DFT results

Q: What does r2SCAN+rVV10 give for AuInSn (space group Ima2)?
A: The volume is 22.4 Å³ per atom.

Task: estimate the PBEsol result for tetragonal Sc8Zr2MgZn (space group I4/mmm, tetragonal).
Answer: volume 22.2 Å³ per atom

Task: estimate the GAM result for monoclinic Sr4MnPdO6 (space group C2/m, monoclinic) (remark: doubtful: the cell and its end members may not have kept one structure).
Answer: energy of mixing from Sr2MnO3 and Sr2PdO3 in the Immm structure -24.34 meV/atom

Q: What does SevenNet-0 (machine-learned potential) give for monoclinic Sr5TeS3Se (space group Cm, monoclinic)?
A: The bulk modulus is 42 GPa.

Q: What does rev-vdW-DF2 give for akimotoite (magnesium metasilicate) (space group R-3, rhombohedral)?
A: The formation energy is -2.94 eV per atom.
In the lab, it shows a formation enthalpy of -1486.6 kJ/mol (ilmenite, 298.15 K).

Task: estimate the PET-MAD-S 1.6 (machine-learned potential) result for rhombohedral YTlSTe (space group R3m, rhombohedral).
Answer: elastic constant C44 8.68 GPa, Poisson's ratio (Hill average) 0.289, longitudinal speed of sound in a polycrystal 2.853 km/s, transverse speed of sound in a polycrystal 1.554 km/s and elastic Debye temperature 164.5 K

Q: What does DD-RSH-CAM give for RhAsSe (space group P213) (at 10 GPa)?
A: The computed smallest direct gap is 1.936 eV.

Q: What does PBEsol give for triclinic LaTeO3F (space group P-1, triclinic)?
A: The mean electronic relative permittivity is 3.334 and the long-wavelength refractive index (mean over directions) is 1.826.

Task: estimate the rMS-RPBEl result for monoclinic Ag2Al5 (space group C2/m, monoclinic).
Answer: density of states within about 0.2 eV of the Fermi level 0.321 states/eV per atom

Q: What does HSEsol give for AlB2-type tantalum diboride (space group P6/mmm, hexagonal)?
A: The computed band gap is 0.00 eV.
When TaB2 (P6/mmm) is measured, the band gap is 0 eV (metallic, no gap).

Task: estimate the MACE-MPA-0 (machine-learned potential) result for cubic Ta3As (space group Pm-3n, cubic).
Answer: lowest optical phonon at the zone centre (negative if imaginary) 84.44 cm⁻¹

Q: What does r2SCAN give for orthorhombic scandium digermanide (space group Cmcm, orthorhombic) (-1% (001) biaxial strain)?
A: The volume is 18.1 Å³ per atom.

Q: What does PET-OMAD-S (machine-learned potential) give for elpasolite Cs2KAlF6 (space group Fm-3m) (remark: without LO-TO splitting)?
A: The highest zone-center phonon is 546 cm⁻¹.

Q: What does r2SCAN give for rhombohedral Mg5SSeTe3 (space group R3m, rhombohedral) (+1.6% strain applied along the [0001] axis)?
A: The lattice constant a is 4.358 Å, the lattice constant c is 54.79 Å, the density is 3.401 g/cm³, the mean distance to the nearest neighbour is 2.634 Å, the shortest distance from S to its first shell of neighbours is 2.459 Å and the longest distance from S to its first shell of neighbours is 2.602 Å.

Q: What does PBEsol give for orthorhombic PbCd2S3 (space group Imm2, orthorhombic) (+3% strain applied along the [001] axis)?
A: The volume is 27.7 Å³ per atom.

Task: estimate the PBE0 result for monoclinic ZnHg2S3 (space group Cc, monoclinic).
Answer: computed band gap 1.80 eV